At the DFT (LDA) level, ordered Al$_{0.5}$In$_{0.5}$ (Pmma) shows an electronic density of states near the Fermi level (within about 0.4 eV) of 0.445 states/eV per atom.
According to DFT-r2SCAN, a neutral Cs interstitial in Cs2Cd2AsBi (P4mm) (24-atom cell) has an electronic density of states near the Fermi level (within about 0.4 eV) of 0.173 states/eV per atom.
According to DFT-PBEsol, S on the Se site in scandium monoselenide (P$\bar{6}$m2) (1/18 substitution) has an electronic density of states near the Fermi level (within about 0.4 eV) of 0.993 states/eV per atom.
At the optB88-vdW level, Zr$_5$Sn$_4$ (P6$_3$/mcm) shows an electronic density of states near the Fermi level (within about 0.4 eV) of 0.621 states/eV per atom.
At the DFT-r2SCAN level, Cd on the Ag site (next to 12 Ag) in PtAg$_4$ (R$\bar{3}$m) (1/28 substitution) shows an electronic density of states near the Fermi level (within about 0.4 eV) of 0.324 states/eV per atom.
According to rVV10, Mg on the Zr site in CdI2-type zirconium(IV) telluride (1/9 substitution) (remark: doubtful) has an electronic density of states near the Fermi level (within about 0.4 eV) of 0.336 states/eV per atom.
At the DFT-PBEsol level, Ca$_2$MgAl$_3$ (R$\bar{3}$m) shows an electronic density of states near the Fermi level (within about 0.4 eV) of 0.561 states/eV per atom.
According to r2SCAN+rVV10, a neutral B vacancy (site 1 of 2) in MnCoB$_2$ (Pmc2$_1$) (32 atoms per supercell) has an electronic density of states near the Fermi level (within about 0.4 eV) of 0.468 states/eV per atom, a spin polarization near the Fermi level of -34.72 %, a net magnetic moment of the simulation cell (spin only) of 22.61 Bohr magnetons and a largest local magnetic moment (spin contribution) of 2.815 Bohr magnetons.
At the DFT-HSE06 level, Ba substituting for Y in YScSb2 (R-3m) (1 in 7) shows an electronic density of states near the Fermi level (within about 0.4 eV) of 0.136 states/eV per atom.
At the DFT-HSE06 level, Zr$_2$Fe$_2$In (P4/mbm) shows an electronic density of states near the Fermi level (within about 0.4 eV) of 0.553 states/eV per atom, a spin polarization near the Fermi level of -5.20 % and a largest local magnetic moment (spin contribution) of 2.752 Bohr magnetons.
According to optPBE-vdW, a neutral Ti vacancy (site 2 of 2) in Ti$_4$C$_2$AsP (P$\bar{6}$m2) (32 atoms per supercell) has an electronic density of states near the Fermi level (within about 0.4 eV) of 0.505 states/eV per atom.
According to MGGAC, TaVGe (Pnma) has an electronic density of states near the Fermi level (within about 0.4 eV) of 0.408 states/eV per atom.
According to r2SCAN+rVV10, rhombohedral LaNiO$_3$ has an electronic density of states near the Fermi level (within about 0.4 eV) of 0.270 states/eV per atom.
According to r2SCAN+rVV10, NbWO$_4$ (I4$_1$md) has an electronic density of states near the Fermi level (within about 0.4 eV) of 0.316 states/eV per atom.
At the HSE03 level, Rh$_3$Cu (I4/mmm) shows an electronic density of states near the Fermi level (within about 0.4 eV) of 0.831 states/eV per atom.
According to DFT-PBEsol, a neutral Si vacancy (next to 5 Si, 2 Ti, 2 W and 1 Zr) in ZrTiW2Si8 (C222) (24-atom cell) has an electronic density of states near the Fermi level (within about 0.4 eV) of 0.322 states/eV per atom.
At the optPBE-vdW level, MoCu$_5$ (P2/m) shows an electronic density of states near the Fermi level (within about 0.4 eV) of 0.555 states/eV per atom.
According to DFT-PBEsol, neutral Pt on the Hf site (4-fold site) in Hf$_5$Pt$_3$ (I4/mcm) (32 atoms per supercell) has an electronic density of states near the Fermi level (within about 0.4 eV) of 1.010 states/eV per atom.
At the DFT-r2SCAN level, the neutral N interstitial in Nb$_5$Mo$_5$Si$_6$ (P1) (32 atoms per supercell) shows an electronic density of states near the Fermi level (within about 0.4 eV) of 0.552 states/eV per atom.
At the HISS level, Ta3Co5 (Cmmm) shows an electronic density of states near the Fermi level (within about 0.4 eV) of 0.334 states/eV per atom.
According to DFT-PBEsol, Ag on the Fe site in full-Heusler Co$_2$FeAl (1/8 substitution) has an electronic density of states near the Fermi level (within about 0.4 eV) of 0.523 states/eV per atom, a spin polarization near the Fermi level of -6.45 %, a net magnetic moment of the simulation cell (spin only) of 33.95 Bohr magnetons and a largest local magnetic moment (spin contribution) of 2.745 Bohr magnetons.
According to r2SCAN+SOC, neutral interstitial C in Ta$_3$Nb$_2$TiC$_6$ (P1) (24 atoms per supercell) has an electronic density of states near the Fermi level (within about 0.4 eV) of 0.303 states/eV per atom.
At the DFT-PBEsol level, CaCu$_2$Al$_2$ (P4/nmm) shows an electronic density of states near the Fermi level (within about 0.4 eV) of 0.467 states/eV per atom.
According to r2SCAN+SOC, Ag substituting for In in rock-salt InP (Fm-3m) (6.25% Ag) has an electronic density of states near the Fermi level (within about 0.4 eV) of 0.423 states/eV per atom.
According to DFT (LDA), a neutral Ga vacancy (4-fold site) in CaAg$_2$Ga$_2$ (P4/nmm) (30 atoms per supercell) has an electronic density of states near the Fermi level (within about 0.4 eV) of 0.467 states/eV per atom.
According to rVV10, neutral Se on the S site (site 2 of 3) in Ta$_2$W$_2$S$_3$Se$_5$ (P3m1) (36 atoms per supercell) has an electronic density of states near the Fermi level (within about 0.4 eV) of 0.359 states/eV per atom.
At the DFT-r2SCAN level, Ag on the Bi site in Ti$_6$ZnBi (P$\bar{6}$m2) (1/6 substitution) (remark: doubtful: the average over energy may be far from the value at the Fermi level itself, and can even change the other way) shows an electronic density of states near the Fermi level (within about 0.4 eV) of 1.084 states/eV per atom.
At the r2SCAN+SOC level, ZrMo2SiC4 (P3m1) shows an electronic density of states near the Fermi level (within about 0.4 eV) of 0.351 states/eV per atom.
At the HISS level, the neutral H interstitial in ordered ScP$_{0.5}$As$_{0.5}$ (P4/mmm) (32 atoms per supercell) shows an electronic density of states near the Fermi level (within about 0.4 eV) of 0.098 states/eV per atom.
At the DFT-r2SCAN level, Ni on the Rh site in MnRhPt$_6$ (I4/mmm) (1/4 substitution) shows an electronic density of states near the Fermi level (within about 0.4 eV) of 1.005 states/eV per atom, a spin polarization near the Fermi level of -5.11 %, a net magnetic moment of the simulation cell (spin only) of 4.516 Bohr magnetons and a largest local magnetic moment (spin contribution) of 4.115 Bohr magnetons.
At the DFT-PBEsol level, Sr2YAg2 (P4/mbm) shows an electronic density of states near the Fermi level (within about 0.4 eV) of 0.893 states/eV per atom.
According to DFT-HSE06, NbRh (P2/m) has an electronic density of states near the Fermi level (within about 0.4 eV) of 0.743 states/eV per atom.